DFT results

At the hybrid DFT (HSE06) level, N on O's site with added H near the interface of amorphous SiO2 on amorphous InGaZnO4 (3.0 Å into the amorphous InGaZnO4 from interface 1) (remark: one site in one model; one charge is only metastable; the glass itself may hold the carrier; the passivant doesn't stay bonded at the defect; includes a wider rearrangement of the stack; an unsure charge correction; this method missed its lab check) shows a transition level above valence band of amorphous InGaZnO4 (+6/+5) of 2.73 eV.